Calculated properties

compound & space group & case & theory & remark & calculated bandgap energy [eV] \\
\hline
(110)-oriented Ti$_{4}$NO surface & No. 109 & 12.3 Å thick film & vdW-DF3-opt1 & - & 0.00 \\
LaPd4Al2 & I4/mmm & - & M06-SX & - & 0.00 \\
(100)-oriented FeCuSb surface & No. 129 & 5.8 Å thick film & HSE & - & 0.00 \\
(10$\bar{1}$0)-oriented Mn$_{3}$Ta$_{2}$Si surface & No. 194 & 4.2 Å thick film & GGA-PBEsol & - & 0.00 \\
(100)-oriented Sn$_{4}$Ni surface & No. 125 & 6.3 Å thick film & HSE03 & - & 0.00 \\
Cu2Al3 & Fmmm & - & HSE & - & 0.00 \\
Ga$_{3}$RhIr$_{2}$Zr$_{3}$ & No. 189 & - & HISS & - & 0.00 \\
(110)-oriented ZnTi$_{2}$Zr$_{3}$ surface & No. 123 & 8.6 Å thick film & r²SCAN & - & 0.00 \\
Ti4InGeC2 & P-6m2 & (11-20) surface, 4.6 Å film & GGA-PBEsol & - & 0.00 \\
(11$\bar{2}$0)-oriented ordered Cd$_{0.2}$Hg$_{0.4}$Zn$_{0.4}$Se surface & No. 160 & 8.4 Å thick film & HISS & - & 2.21 \\
Ca2BiSb2 & C2/m & - & HSE & - & 0.00 \\
Ni$_{2}$PtRh$_{3}$Co$_{2}$ & No. 8 & - & r²SCAN & - & 0.00 \\
CoIr$_{2}$Ru & No. 8 & - & HSE & - & 0.00 \\
(110)-oriented ReTl$_{2}$Cl$_{2}$Br$_{4}$ surface & No. 12 & 11.5 Å thick film & HSE & not the ground state & 2.40 \\
(11$\bar{2}$0)-oriented NiCoRhIr surface & No. 160 & 6.6 Å thick film & HSE & - & 0.00 \\
(11$\bar{2}$0)-oriented HfTiCrN$_{3}$ surface & No. 156 & 7.7 Å thick film & GGA-PBEsol & not the ground state & 0.00 \\
(001)-oriented Ag$_{3}$Au$_{2}$Pd$_{2}$ surface & No. 12 & 12.5 Å thick film & HISS & - & 0.00 \\
GaCd$_{2}$CuS$_{4}$ & No. 121 & - & HSE12s & - & 2.16 \\
Sn$_{3}$Ti$_{2}$S$_{4}$Se$_{6}$ & No. 8 & 2D slab, 1L & HSE06+D3(BJ) & - & 1.07 \\
(11$\bar{2}$0)-oriented ZrCaP$_{2}$ surface & No. 160 & 7.6 Å thick film & SOGGA & doubtful: the gap is so narrow that the bands may be crossed or inverted & 0.12 \\
(110)-oriented RhNaRb$_{2}$F$_{6}$ surface & No. 225 & 12.0 Å thick film & r²SCAN & - & 2.02 \\
(001)-oriented scheelite-type ZnSrF$_{4}$ surface & - & 8.7 Å thick film & HSE & - & 7.24 \\
Ni3AuSb8 & R-3 & (0001) surface, 3.6 Å film & HSE & - & 0.00 \\
MgTi3O6 & R-3 & (11-20) surface, 7.7 Å film & HISS & - & 1.31 \\
Hf$_{2}$SiAsTe$_{2}$ & No. 115 & 2D slab, 1L & MVS & - & 0.00 \\
Mn4Fe2PbSi & P-4m2 & - & PBEsol+DMFT & - & 0.00 \\
ordered KI$_{1.5}$Br$_{0.5}$ & No. 12 & - & DD-r²SCANH & - & 3.78 \\
Al$_{2}$Sc$_{4}$Lu$_{2}$N & No. 139 & - & r²SCAN+SOC & - & 0.00 \\
PdAgSn2 & P-3m1 & - & r²SCAN & - & 0.00 \\
ordered Cd$_{0.75}$Hg$_{0.25}$S$_{0.25}$Se$_{0.75}$ & No. 38 & - & B1WC & - & 1.01 \\
ordered Ga$_{0.4}$Al$_{0.6}$P$_{0.2}$As$_{0.8}$ & No. 44 & - & r²SCAN+SOC & - & 1.61 \\
ReWSe$_{3}$S & - & 2D slab & DFT-LDA & - & 0.00 \\